Calculated properties

the gas-phase dissociative electron attachment e⁻ + RhCp(C4H6) → RhCp⁻ + 1,3-C4H6 (ligand: butadiene) was studied in r2SCAN-D4//ωB97X-D3(BJ) (remark: not checked against measurements), where its reaction threshold energy from thermochemistry at 0 K equals 2.74 eV.